crystal  symmetry  theory  result  measured
CrCl₂ (chromous chloride)  P2₁/c  r2SCAN+U  formation energy per atom -1.3 eV/atom  CrCl2 (Pnnm): formation enthalpy -94.56 kcal/mol (298 K)
VOs2  Pnma  DFT (r2SCAN)  V/N 14 Å³ per atom  -
Ac₂CoAlO₆  Fm-3m  DFT (r2SCAN)  V/N 12 Å³ per atom  -
Bi₄Co₃MnO₁₂  P4mm  hybrid DFT (HSE06)  electronic band gap at the HSE06 level 0.83 eV  -